DFT results

At the DFT-r2SCAN level, amorphous Si₀.₆₆B₀.₃₄O₀.₅₆N₀.₈₄ (remark: a learned potential made the glass) shows a static dielectric constant of 5.97.
According to DFT-r2SCAN, amorphous GeO₂–TiO₂ (78 mol% GeO₂, 22 mol% TiO₂) (remark: a learned potential made the glass) has a static dielectric constant of 7.21.
At the DFT-r2SCAN level, amorphous Hf47Al40La13 oxynitride with 27% N (remark: a learned potential made the glass) shows a static dielectric constant of 17.1.
According to DFT-r2SCAN, amorphous SnO₂–Ga₂O₃–MgO (60.8 mol% SnO₂, 17 mol% Ga₂O₃, 22.2 mol% MgO) (remark: a learned potential made the glass) has a static dielectric constant of 13.1.
At the DFT-r2SCAN level, amorphous In88Si12 oxide (remark: a learned potential made the glass) shows a static dielectric constant of 14.5.
According to DFT-r2SCAN, amorphous TiO₂–ZrO₂–PbO (57 mol% TiO₂, 23 mol% ZrO₂, 20 mol% PbO) (remark: a learned potential made the glass) has a static dielectric constant of 25.8.
According to DFT-r2SCAN, amorphous ZnO–SiO₂–SnO₂–Ga₂O₃ (37.6 mol% ZnO, 31.2 mol% SiO₂, 23.7 mol% SnO₂, 7.5 mol% Ga₂O₃) (remark: a learned potential made the glass) has a static dielectric constant of 9.96.
According to DFT-r2SCAN, amorphous HfO₂–Al₂O₃ (95.3 mol% HfO₂, 4.7 mol% Al₂O₃) (remark: a learned potential made the glass) has a static dielectric constant of 17.9.